First-principles data

With PET-OMAD-S (machine-learned potential), we obtain for CaMgZn4As4 (P2/m) (-1.2% biaxial strain in the (001) plane) (remark: without LO-TO splitting) a maximum zone-center phonon frequency (no LO-TO splitting) of 243 cm⁻¹.